DFT results

r²SCAN on HSE06 geometries predicts that a substitutional nitrogen atom neighboring a substitutional sulfur atom in cubic diamond (C) (charge 0, spin 1/2, about Cs symmetry, nucleus: S with 3 C at 1.67 to 1.77 Å, part of the defect and with the most spin) (remark: this charge is never the stable one) has a quadrupole coupling eQVzz/h of ³³S of 33.4 MHz and a net spin on the atom (in its Voronoi cell) of 0.249 electrons.